First-principles data

With r2SCAN+rVV10, we obtain for Pm-3m PrCd(100) on P-3m1 CaZn2P2(10-11) a shortest distance across of 2.72 Å and an interface dipole of -0.35 eV. With r2SCAN+rVV10, we obtain for R32 Ni3Se2(10-11) on I4/mmm Ba4As2O(001) a shortest distance across of 2.25 Å and an interface dipole of 1.36 eV.